crystal	space group	theory	electron effective mass m* [m_e]	experimental value
orthorhombic BaPdSe2	Cmcm	r2SCAN+rVV10	0.45	-
GaP	-	r²SCAN	0.34	electron mass 0.25 m_e (n-type, cyclotron mass, B along [100], pulsed-field cyclotron resonance)
triclinic C2H6BF4N5	P-1	r2SCAN+rVV10	4.50	-
triclinic C17H12O4	P-1	r2SCAN+rVV10	7.70	-
orthorhombic Bi3Br2KO4	Amm2	r²SCAN	0.57	-
monoclinic Li2Na2O6TeZn	C2	r²SCAN	0.47	-
Ba4HfN4	P-1	r²SCAN	0.82	-
orthorhombic Au2CaSiTe4	I222	r2SCAN+rVV10	0.38	-
monoclinic Ce2Cl6K	C2/c	r2SCAN+U	31.00	-
Cs6SrBr8	R-3	r2SCAN+rVV10	0.42	-
monoclinic AuGeTe3Y	P21/m	r2SCAN+rVV10	0.28	-
triclinic AgAuBr2F3	P-1	r²SCAN	0.63	-